| Formula | Space group | Theory | Remark | Energy of mixing from BaCoO3 and BaCuO3 in the P63/mmc structure [meV/atom] |
|---|---|---|---|---|
| trigonal Ba₂CoCuO₆ | #164 | SevenNet-0 (machine-learned potential) | doubtful: the cell and its end members may not have kept one structure | -8.489 |